Computed values

With HSE06, we obtain for Sc4Ga3Si (space group Pmm2) a DOS within ~0.4 eV of E_F of 0.546 states/eV per atom.